Computed values

[HSE06+D3(BJ)] C6H4ClN3 in P-1, at 1 GPa (remark: doubtful): hole effective mass (harmonic mean over directions) = 3.311 m0
[rVV10] C12H8AgN5O3 in C2, at 1 GPa: hole effective mass (harmonic mean over directions) = 3.635 m0
[DFT (PBEsol)] Cs2InSb in P21/m, +0.5% uniaxial strain along [010] (remark: doubtful: the gap is so narrow that the bands may be inverted): hole effective mass (harmonic mean over directions) = 0.890 m0
[DFT (PBEsol)] Sr2HfSnO6 in C2/m (remark: doubtful): hole effective mass (harmonic mean over directions) = 2.051 m0
[DFT (LDA)] Cu2CdSiSeS3 in P1: hole effective mass (harmonic mean over directions) = 0.509 m0
[r2SCAN+D4] C18H10Cl2O2S2 in P-1 (remark: doubtful): hole effective mass (harmonic mean over directions) = 6.082 m0
[DFT (LDA)] InGa5P6 in Pmm2, +2.25% shear strain between [100] and [010]: hole effective mass (harmonic mean over directions) = 0.211 m0
[PBEsol+U] KCuF6 in R-3 (remark: doubtful): hole effective mass (harmonic mean over directions) = 6.979 m0
[DFT (r2SCAN)] LiCd2InSe4 in I-42m, +3% biaxial strain in the (001) plane, other dimensions held: hole effective mass (harmonic mean over directions) = 0.417 m0, total energy per atom referenced to zero strain = 12.35 meV/atom, average of the two in-plane principal stresses (tension taken as positive) = 2.278 GPa
[SCAN] MgGeP2 in I-42d, +3% biaxial strain in the (001) plane: hole effective mass (harmonic mean over directions) = 0.287 m0, total energy per atom referenced to zero strain = 9.592 meV/atom, average of the two in-plane principal stresses (tension taken as positive) = 2.323 GPa
[DFT (PBEsol)] BaLa2Nb2O9 in I4/mmm, +0.5% uniaxial strain along [100] (remark: doubtful): hole effective mass (harmonic mean over directions) = 1.782 m0
[DFT (PBEsol)] Ca2ZnO3 in P-3m1: hole effective mass (harmonic mean over directions) = 0.879 m0, G_VRH = 47.72 GPa, Hill Young's modulus EH = 127.9 GPa, C11 = 208.6 GPa, C12 = 114.9 GPa
[DFT (r2SCAN)] Pb2TiO4 in I4/mmm: hole effective mass (harmonic mean over directions) = 0.435 m0
[DFT (PBEsol)] AlGaO3 in C2/c, +1.6% biaxial strain in the (001) plane: hole effective mass (harmonic mean over directions) = 2.068 m0, total energy per atom referenced to zero strain = 4.642 meV/atom, average of the two in-plane principal stresses (tension taken as positive) = 4.903 GPa
[WC] Ti3Pt4Bi4 in I-42m: hole effective mass (harmonic mean over directions) = 0.572 m0
[DFT (r2SCAN)] alpha-cadmium diphosphide, at 1 GPa: hole effective mass (harmonic mean over directions) = 0.554 m0